LC-ωPBE run on 6H-CSi (#186), +1% biaxial strain in the (10-10) plane, other dimensions held finished: computed min. direct gap = 9.147 eV [experiment: unstrained CSi (3C, F-43m): smallest direct gap = 6.0 eV (298 K)]
AM05 run on AlN2Sc (#59), +1.5% uniaxial strain along [100] finished: computed min. direct gap = 0.834 eV
HSE06 run on C54 Al2Ru, -0.5% biaxial strain in the (100) plane finished: computed min. direct gap = 1.750 eV, total energy per atom referenced to zero strain = 0.919 meV/atom, mean in-plane normal stress in the tension-positive convention = -2.181 GPa
BEEF-vdW run on GeSe4Sn (#12), +0.75% biaxial strain in the (100) plane finished: computed min. direct gap = 0.401 eV
r²SCAN run on Be2Mg2SeTe3 (#115) finished: computed min. direct gap = 2.498 eV
HSEsol run on SnPbYI7 (Cm) finished: computed min. direct gap = 2.692 eV
AM05 run on Al4AsB2P5 (#156), -0.75% biaxial strain in the (0001) plane finished: computed min. direct gap = 0.680 eV
DD-RSH-CAM run on GaInS2Se (#8), +0.75% biaxial strain in the (001) plane finished: computed min. direct gap = 1.920 eV
HSEsol run on Ca2ISb (#166) finished: computed min. direct gap = 2.113 eV
BEEF-vdW run on CsLaTe2O8 (P-3m1) finished: computed min. direct gap = 2.803 eV
HSE06 run on SSe3Sr4 (#166) finished: computed min. direct gap = 3.717 eV
B1WC run on Br8MgPb2Zn (#12), -4.5% uniaxial strain along [010] finished: computed min. direct gap = 3.720 eV
HSE06 run on AgBC4N4 (#215), -1% uniaxial strain along [001] finished: computed min. direct gap = 6.069 eV
r²SCANh run on ClI2K3 (#164) finished: computed min. direct gap = 4.964 eV
GGA-PBEsol run on CaMg3Se4 (#8) finished: computed min. direct gap = 2.396 eV
HSEsol run on CsNaS2 (#44) finished: computed min. direct gap = 2.684 eV